First-principles data

| Crystal | System | Method | Remark | Result |
|---|---|---|---|---|
| O dangling bond (backed by one Si) with added H near the interface of SiO2 on Si(110) (model 2) | 3.6 Å into the amorphous SiO2 from interface 2 | hybrid DFT (HSE06) | one site in one model; a lower structure may be missing; this method missed its lab check | H binding energy, EF at the top of the Si valence band, reference interstitial H 4.1 Å into amorphous SiO2, positive when bound 3.58 eV; Eb,H (positive if bound) w.r.t. interstitial H 4.1 Å into amorphous SiO2 at mid-gap EF of Si 3.58 eV; H binding energy (positive if bound) relative to interstitial H 4.1 Å into amorphous SiO2, Fermi level at the CBM of Si 3.40 eV |
| Si vacancy with added H near the interface of amorphous SiO2 on amorphous InGaZnO4 | 1.8 Å into the amorphous SiO2 from interface 1 | DFT (r2SCAN) | one site in one model; includes a wider rearrangement of the stack; an unsure charge correction; the passivant doesn't stay bonded at the defect; the defect moves or rebonds away from this site; not checked against measurements | H binding energy relative to interstitial H 4.1 Å into a-SiO2, positive if bound, EF at the CBM of a-InGaZnO4 2.52 eV |